First-principles data

r2SCAN+rVV10 predicts that Ni₃Sn₄(001) (C2/m) on a GaO₂H(100) (Pnma) substrate (remark: this method failed a lab check: work of separation) has an interfacial work of separation of 0.45 J m-2.
r2SCAN+rVV10 gives gallium(III) selenide (010) (Cc) on a thallium chloride (110) (Pm3̄m) substrate an interfacial work of separation of 0.58 J m-2, a minimum distance across the interface d_min of 2.35 Å and an interface dipole of 0.85 eV.
r2SCAN+rVV10 gives niobium nitride (100) (Fm3̄m) on a vanadium nitride (100) (Fm3̄m) substrate an interfacial work of separation of 1.85 J m-2, a minimum distance across the interface d_min of 2.11 Å and a contact potential difference Φ(film) − Φ(substrate) of -0.80 eV.
r2SCAN+rVV10 predicts that R-3m Y2C(0001) on Cmcm YGe3(001) has an interfacial work of separation of 2.31 J m-2, a minimum distance across the interface d_min of 2.78 Å and a contact potential difference Φ(film) − Φ(substrate) of 0.03 eV.
r2SCAN+rVV10 gives niobium nitride (101̄1) (P6̄m2) on a strontium nitride iodide (101̄4) (R3̄m) substrate (remark: this method failed a lab check: work of separation) an interfacial work of separation of 1.87 J m-2.
r2SCAN+rVV10 predicts that Fm-3m CdO(100) on P-6m2 InSe(0001) has an interfacial work of separation of 0.49 J m-2, a minimum distance across the interface d_min of 2.93 Å and an interface dipole of 0.25 eV.
r2SCAN+rVV10 gives molybdenum digermanide (001) (Pnma) on a copper cadmium germanium sulfide (110) (Pmn2₁) substrate (remark: this method failed a lab check: work of separation) an interfacial work of separation of 1.35 J m-2.
r2SCAN+rVV10 gives LaCuO₃(112̄0) (R3̄c) on a zinc sulfide (110) (F4̄3m) substrate (remark: this method failed a lab check: work of separation) an interfacial work of separation of 1.31 J m-2.